layered hexagonal MgMoN$_2$; r²SCAN; formation energy -1.1 eV per atom
Ti$_4$SiN$_2$ (P6$_3$/mmc); r²SCAN; formation energy -1.4 eV per atom
HoAlO$_3$ (Pnma); HSE; formation energy -3.5 eV per atom
TiTe$_3$ (P2$_1$/m); r2SCAN+rVV10; formation energy -0.6 eV per atom
BaTiF6 (R-3m); HSE; formation energy -3.8 eV per atom
LaCu3O4 (Pm-3n); r²SCAN; formation energy -1.6 eV per atom
MgZn4Se5 (I-4); r2SCAN+rVV10; formation energy -0.9 eV per atom
Y3SnSe2 (C2/c); r2SCAN+rVV10; formation energy -1.7 eV per atom
BiCd4O(BO3)3 (Cm); r2SCAN+rVV10; formation energy -1.9 eV per atom
double perovskite NaLa$_2$TaO$_6$; r²SCAN; formation energy -3.4 eV per atom
Sc$_3$Fe$_7$B$_2$ (R$\bar{3}$m); r²SCAN; formation energy -0.3 eV per atom
MgCu$_4$In (F$\bar{4}$3m); GGA-PBEsol; formation energy -0.1 eV per atom
Ba$_2$SiTe$_2$S$_2$ (P2$_1$/m); r2SCAN+rVV10; formation energy -1.5 eV per atom
Ca$_8$Mn$_8$TiSi$_7$O$_{32}$ (Cm); HSE; formation energy -2.8 eV per atom
AuP (Imma); HSE; formation energy -0.2 eV per atom
Zr$_5$Ru$_{19}$P$_{12}$ (P$\bar{6}$2m); r²SCAN; formation energy -0.9 eV per atom